Computed values

compound; symmetry; theory; result
MgCdZn4S6; P3m1; PBEsol; static dielectric constant 8.7
In3B2P5; P4/mmm; PBEsol; "reflectivity R(λ = 589 nm) 78.76 %; refractive index at 589 nm 2.538; imaginary part of the refractive index at 589 nm 5.940; refractive index at 193 nm 0.577; imaginary part of the refractive index at 193 nm 2.250"